Computed values

When Al5C3N [P63mc] (uniaxially strained by +0.5% along [11-20]) is calculated with r2SCAN, the frequency of the lowest Γ-point optical mode (negative values denote imaginary frequencies) is 84.63 1/cm, the mean electronic dielectric constant ε∞ is 6.487 and the long-wavelength refractive index n∞ averaged over polarisation directions is 2.547.
When Y2CuZn [P4/mmm] is calculated with r2SCAN, the frequency of the lowest Γ-point optical mode (negative values denote imaginary frequencies) is 99.46 1/cm.
When Ti3Mn2Fe [P4/mmm] (+3% biaxial strain in the (001) plane) is calculated with GAM (remark: doubtful), the frequency of the lowest Γ-point optical mode (negative values denote imaginary frequencies) is 100.4 1/cm.
We ran r2SCAN+D4 on CsNaPH [P3m1] (at a pressure of 3 GPa) and found that its frequency of the lowest Γ-point optical mode (negative values denote imaginary frequencies) is 112.5 1/cm, its mean electronic dielectric constant ε∞ is 4.423, its long-wavelength refractive index n∞ averaged over polarisation directions is 2.103 and its extraordinary minus ordinary refractive index is -0.033.
We ran r2SCAN on BeAg2SnTe4 [I-42m] ([100], [001] shear strain component = +2.25%) and found that its frequency of the lowest Γ-point optical mode (negative values denote imaginary frequencies) is 37.89 1/cm.
We ran PET-MAD-S 1.6+D3(BJ) (machine-learned potential) on HfSn2O6 [P-31m] and found that its frequency of the lowest Γ-point optical mode (negative values denote imaginary frequencies) is 100.6 1/cm.
When SbBr3 [P-1] is calculated with PBEsol+D3(BJ) (remark: doubtful), the frequency of the lowest Γ-point optical mode (negative values denote imaginary frequencies) is 33.02 1/cm.
We ran PBEsol on Sr2Hf3O8 [C2/m] (at a pressure of 1.5 GPa) and found that its frequency of the lowest Γ-point optical mode (negative values denote imaginary frequencies) is 86.76 1/cm, its mean electronic dielectric constant ε∞ is 3.844 and its long-wavelength refractive index n∞ averaged over polarisation directions is 1.961.
When Ag2HgGeS3Te [Cm] (+3% isotropic strain within the (001) plane) is calculated with r2SCAN, the frequency of the lowest Γ-point optical mode (negative values denote imaginary frequencies) is 14.52 1/cm.
We ran r2SCAN on La4NiAl3 [Pmm2] and found that its frequency of the lowest Γ-point optical mode (negative values denote imaginary frequencies) is -27.43 1/cm.
When Lu2CrO6 [I-42m] is calculated with PBEsol, the frequency of the lowest Γ-point optical mode (negative values denote imaginary frequencies) is 73.68 1/cm, the mean electronic dielectric constant ε∞ is 4.687, the long-wavelength refractive index n∞ averaged over polarisation directions is 2.165 and the extraordinary minus ordinary refractive index is -0.028.
When LiHfRhPb [F-43m] is calculated with BLYP, the frequency of the lowest Γ-point optical mode (negative values denote imaginary frequencies) is 112.4 1/cm and the extraordinary minus ordinary refractive index is 0.000.
We ran r2SCAN on SrLaCo2N2 [P-4m2] (same cell size and shape as SrLaRh2N2) and found that its frequency of the lowest Γ-point optical mode (negative values denote imaginary frequencies) is 93.74 1/cm.
We ran PET-OMat-S (machine-learned potential) on Ir2Cu2Rh [C2/m] and found that its frequency of the lowest Γ-point optical mode (negative values denote imaginary frequencies) is 56.82 1/cm.
When Al3GaSb2Bi2 [Fmm2] (uniaxially strained by -2% along [010]) is calculated with HSE06, the frequency of the lowest Γ-point optical mode (negative values denote imaginary frequencies) is 53.74 1/cm.
We ran optPBE-vdW on Nb7Au [P4/mmm] and found that its frequency of the lowest Γ-point optical mode (negative values denote imaginary frequencies) is 86.96 1/cm.
We ran rigid-ion Morse (force field) on CaZnO2 [P3121] and found that its frequency of the lowest Γ-point optical mode (negative values denote imaginary frequencies) is -56.73 1/cm.
We ran r2SCAN on MgB2SeS3 [Cm] (+2.25% biaxial strain parallel to (100), zero out-of-plane strain) and found that its frequency of the lowest Γ-point optical mode (negative values denote imaginary frequencies) is 98.19 1/cm.
We ran r2SCAN on SiC [Imm2] (+0.8% biaxial strain in the (100) plane) and found that its frequency of the lowest Γ-point optical mode (negative values denote imaginary frequencies) is 271.9 1/cm, its isotropic average of the lattice thermal conductivity tensor at room temperature is 206.1 W m-1 K-1 and its direction-averaged lattice contribution to the thermal conductivity at room temperature with every element isotopically pure is 225.1 W m-1 K-1. In the lab, unstrained SiC (6H, P63mc) shows a thermal conductivity of 5 W/(cm K).
When KLiPdF6 [P312] (on the lattice of RbLiPdF6) is calculated with PBEsol, the frequency of the lowest Γ-point optical mode (negative values denote imaginary frequencies) is 75.39 1/cm, the mean electronic dielectric constant ε∞ is 2.226, the long-wavelength refractive index n∞ averaged over polarisation directions is 1.492 and the extraordinary minus ordinary refractive index is -0.079.
We ran MACE-MPA-0 (machine-learned potential) on KNaAu2Te2 [P-3m1] and found that its frequency of the lowest Γ-point optical mode (negative values denote imaginary frequencies) is 19.30 1/cm.
We ran PET-OMat-S (machine-learned potential) on VGeO4 [I-4] and found that its frequency of the lowest Γ-point optical mode (negative values denote imaginary frequencies) is 116.2 1/cm.
We ran r2SCAN on Ag2CuSiSSe3 [Cm] (same cell size and shape as Ag2CdSiSSe3) and found that its frequency of the lowest Γ-point optical mode (negative values denote imaginary frequencies) is 47.50 1/cm.
We ran HSE06 on Ta2GaC MAX phase [P63/mmc] (-1.2% isotropic strain within the (0001) plane) and found that its frequency of the lowest Γ-point optical mode (negative values denote imaginary frequencies) is 63.63 1/cm.
We ran HSE06 on SrPbF6 [R-3] and found that its frequency of the lowest Γ-point optical mode (negative values denote imaginary frequencies) is 15.40 1/cm.
When Ta2WMoN4 [Amm2] is calculated with PBEsol, the frequency of the lowest Γ-point optical mode (negative values denote imaginary frequencies) is 153.9 1/cm, the EPC constant λ is 0.618 and the mean free path of electrons at room temperature is 4.763 nm.
When PbGe3C2 [P3m1] (at a pressure of 5 GPa) is calculated with LDA, the frequency of the lowest Γ-point optical mode (negative values denote imaginary frequencies) is 61.27 1/cm.
We ran SevenNet-0 (machine-learned potential) on In2PAs [P3m1] and found that its frequency of the lowest Γ-point optical mode (negative values denote imaginary frequencies) is 37.27 1/cm.
We ran r2SCAN on BeMgSn2Sb4 [I-42m] and found that its frequency of the lowest Γ-point optical mode (negative values denote imaginary frequencies) is 54.65 1/cm.
When NbTaAl [Imma] is calculated with HSE06, the frequency of the lowest Γ-point optical mode (negative values denote imaginary frequencies) is 53.87 1/cm.
We ran r2SCAN on rutile RuO2 and found that its frequency of the lowest Γ-point optical mode (negative values denote imaginary frequencies) is 182.1 1/cm.
When Ga2NP [R3m] (+3% isotropic strain within the (0001) plane) is calculated with r2SCAN, the frequency of the lowest Γ-point optical mode (negative values denote imaginary frequencies) is 72.28 1/cm.